Calculated properties

DFT-HSE06 predicts that interstitial H in amorphous In-Ga-O with an In/Ga atomic ratio of 1/5 (site-averaged value) (remark: a learned potential made the glass; probably too shallow; leaves out levels buried in the valence band, so may be too shallow) has a filled Kohn-Sham level of H relative to the conduction band minimum, charge -1 of -2.69 eV.

DFT-HSE06 predicts that interstitial hydrogen in amorphous indium gallium zinc oxide (In:Ga:Zn = 2:1:3) (local coordination 1 In, mean of 4 sites) (remark: a learned potential made the glass; probably too shallow; leaves out levels buried in the valence band) has a filled Kohn-Sham level of H relative to the conduction band minimum, charge -1 of -1.77 eV.

DFT-HSE06 predicts that interstitial H in amorphous Ga-Zn-O with an Ga/Zn atomic ratio of 1/2 (local coordination 2 Zn, mean of 11 sites) (remark: a learned potential made the glass; probably too shallow; leaves out levels buried in the valence band) has a filled Kohn-Sham level of H relative to the conduction band minimum, charge -1 of -2.32 eV.

DD-PBE0 predicts that H interstitial defect in amorphous InGaZnO4 (site-averaged value) (remark: a learned potential made the glass; leaves out levels buried in the valence band, so may be too shallow) has a filled Kohn-Sham level of H relative to the conduction band minimum, charge -1 of -2.96 eV.

DFT-HSE06 predicts that interstitial hydrogen in amorphous indium gallium zinc oxide (In:Ga:Zn = 4:2:3) (local coordination 2 In, mean of 6 sites) (remark: a learned potential made the glass; probably too shallow; leaves out levels buried in the valence band) has a filled Kohn-Sham level of H relative to the conduction band minimum, charge -1 of -1.80 eV.

HSE06 (relaxed in HSE06) gives interstitial H in amorphous In-Zn oxide (In:Zn = 5:1) (mean over sites) (remark: a learned potential made the glass; probably too shallow; leaves out levels buried in the valence band, so may be too shallow) a filled Kohn-Sham level of H relative to the conduction band minimum, charge -1 of -1.57 eV.

HSE06 (relaxed in HSE06) predicts that interstitial hydrogen in amorphous indium gallium zinc oxide (In:Ga:Zn = 5:1:3) (site-averaged value) (remark: a learned potential made the glass; probably too shallow; leaves out levels buried in the valence band, so may be too shallow) has a filled Kohn-Sham level of H relative to the conduction band minimum, charge -1 of -1.67 eV.

DD-PBE0 gives interstitial hydrogen in amorphous indium gallium zinc oxide (In:Ga:Zn = 2:3:1) (site-averaged value) (remark: a learned potential made the glass; leaves out levels buried in the valence band, so may be too shallow) a filled Kohn-Sham level of H relative to the conduction band minimum, charge -1 of -3.17 eV.